{"compound": "Mo3Sb2Te3", "space_group": "C2/m", "system": "(10-1) surface", "method": "r2SCAN+rVV10", "surface formation energy [J/m²]": 0.27}
{"compound": "ScHf3N4", "space_group": "Pm-3m", "system": "(100) surface", "method": "r2SCAN meta-GGA", "surface formation energy [J/m²]": 1.62}
{"compound": "Sc2Al4WO12", "space_group": "R-3", "system": "(11-20) surface", "method": "r2SCAN meta-GGA", "surface formation energy [J/m²]": 1.49}
{"compound": "Mn2SbTe", "space_group": "P-6m2", "system": "(11-22) surface", "method": "r2SCAN meta-GGA", "surface formation energy [J/m²]": 0.63}